Simulation summary

Calculations on an In atom (bonded to 5 O; to 6 O without the defect; 2.36 Å from the defect) at an O vacancy (charge +2; the missing O was bonded to 2 In and 2 Zn; nearest metals In at 2.4 Å, Zn at 2.4 Å, In at 2.4 Å, Zn at 2.5 Å and Zn at 3.2 Å) in amorphous InGaZnO4 generated with a cooling rate of 270 K/ps with r2SCAN (remark: not checked against measurements; a learned potential made the glass; without the cell's charged background, about 0.2 eV higher per unit of positive charge; with the core hole its sign may differ) yield an initial-state ΔBE(In 1s) vs. the In mean in the defect-free film of 0.57 eV and an initial-state contribution to the In 1s binding energy shift, referenced to the same atom with no defect present of 0.28 eV.
Calculations on an In atom (bonded to 6 O; 3.67 Å from the defect) at interstitial H (charge -1; as H on metal; nearest metals Zn at 1.7 Å, In at 1.9 Å, In at 2.9 Å, Zn at 3.1 Å and In at 3.5 Å) in amorphous In-Ga-Zn oxide (In:Ga:Zn = 5:1:3) with r2SCAN (remark: not checked against measurements; a learned potential made the glass; usually not the lowest form at this charge; includes a lasting rearrangement of the glass; without the cell's charged background, about 0.2 eV higher per unit of positive charge; with the core hole its sign may differ) yield an initial-state ΔBE(In 1s) vs. the In mean in the defect-free film of -0.09 eV and an initial-state contribution to the In 1s binding energy shift, referenced to the same atom with no defect present of 0.12 eV.
With r2SCAN, we obtain for an In atom (bonded to 6 O; 3.75 Å from the defect) at interstitial H (charge -1; as a hydroxyl; nearest metals Ga at 2.4 Å, Zn at 2.6 Å, Zn at 2.8 Å, In at 2.9 Å and Ga at 3.0 Å) in amorphous 4:2:3 indium-gallium-zinc oxide (remark: not checked against measurements; a learned potential made the glass; metals trap two of the electrons, and in HSE06 such forms are almost never as stable as charge +1; without the cell's charged background, about 0.2 eV higher per unit of positive charge; with the core hole its sign may differ) an initial-state ΔBE(In 1s) vs. the In mean in the defect-free film of -0.10 eV and an initial-state contribution to the In 1s binding energy shift, referenced to the same atom with no defect present of -0.36 eV.
With r2SCAN, we obtain for an In atom (bonded to 6 O; 2.34 Å from the defect) at an O vacancy (charge +2; the missing O was bonded to 4 In; nearest metals In at 2.1 Å, In at 2.3 Å, In at 2.3 Å, In at 2.6 Å and Zn at 3.0 Å) in amorphous In-Zn oxide (In:Zn = 1:1) (remark: not checked against measurements; a learned potential made the glass; without the cell's charged background, about 0.2 eV higher per unit of positive charge; with the core hole its sign may differ) an initial-state ΔBE(In 1s) vs. the In mean in the defect-free film of -0.11 eV and an initial-state contribution to the In 1s binding energy shift, referenced to the same atom with no defect present of -0.15 eV.